With PET-MAD-S 1.6 (machine-learned potential), we obtain for a Zn<sub>Ga</sub> center (site 1 of 4) in AlGa<sub>2</sub>NP<sub>2</sub> (Cm) (1 in 12) a substitution energy E<sub>sub</sub> of 0.29 eV.
With PET-OMat-S (machine-learned potential), we obtain for Ni substituting for Au in HfAuAg (P4/nmm) (1 in 8) a substitution energy E<sub>sub</sub> of 0.58 eV.